Q: What does r²SCAN give for NbSbS2 (P-6m2)?
A: The width of the hyperbolic range of photon energy is 0.82 eV, the chroma C* is 4, the lightness L* is 75, the redness a* is 4, the yellowness b* is 2 and the least plasma energy over polarisations is 1.03 eV.

Task: estimate the r²SCAN result for BaPt5 (P6/mmm, #191).
Answer: width of the hyperbolic range of photon energy 0.00 eV, chroma C* 1, lightness L* 83, redness a* -1, yellowness b* -1 and least plasma energy over polarisations 4.08 eV

Q: What does r²SCAN+D4 give for GeHfTe (P4/nmm, #129)?
A: The width of the hyperbolic range of photon energy is 0.50 eV, the chroma C* is 8, the lightness L* is 67, the redness a* is -1, the yellowness b* is -8 and the least plasma energy over polarisations is 1.16 eV.

Q: What does r²SCAN+rVV10 give for Ba2Hg2Sr (P4/mbm, #127)?
A: The width of the hyperbolic range of photon energy is 0.00 eV, the chroma C* is 11, the lightness L* is 83, the redness a* is -1, the yellowness b* is 11 and the least plasma energy over polarisations is 2.61 eV.

Q: What does r²SCAN give for Ca3Mg4Si4 (Immm, #71)?
A: The width of the hyperbolic range of photon energy is 0.13 eV, the chroma C* is 6, the lightness L* is 78, the redness a* is -2, the yellowness b* is -5 and the share of sunlight that a flat surface absorbs is 53 %.

Q: What does r²SCAN give for CsCl-type AuMg?
A: The width of the hyperbolic range of photon energy is 0.00 eV, the chroma C* is 0.00, the lightness L* is 95, the redness a* is 0.00, the yellowness b* is 0.00 and the least plasma energy over polarisations is 9.00 eV.

Q: What does r²SCAN give for Bi2TeY (Cmcm, #63)?
A: The width of the hyperbolic range of photon energy is 0.31 eV, the chroma C* is 4, the lightness L* is 82, the redness a* is -1, the yellowness b* is 4 and the least plasma energy over polarisations is 1.19 eV.

Q: What does r²SCAN give for ordered TaSe0.5S1.5 (P-3m1, #164)?
A: The width of the hyperbolic range of photon energy is 0.32 eV, the chroma C* is 23, the lightness L* is 67, the redness a* is 7, the yellowness b* is 22 and the least plasma energy over polarisations is 1.14 eV.